{"formula": "hafnon (HfSiO₄)", "case": "N_O defect, N↑ − N↓ equivalent to 1 μB at q = +4 and 2 μB at q = +3", "xc": "HSE", "remark": "it has rearranged away from the named sites; the same atoms are lower as another defect; one charge is never the lowest (negative U); the spin is unsure", "transition level above valence band (+4/+3) [eV]": 2.87, "transition level below conduction band (+4/+3) [eV]": 4.37}
{"formula": "YAl₃N₄", "sg": "Cm, No. 8", "case": "Rh_Y defect, chemically ordered alloy", "xc": "DD-RSH-CAM", "remark": "less sure for a partly filled d or f shell; a charge may not be stable; the carriers may be the host's own", "transition level above valence band (+4/+2) [eV]": 0.10, "transition level below conduction band (+4/+2) [eV]": 4.15}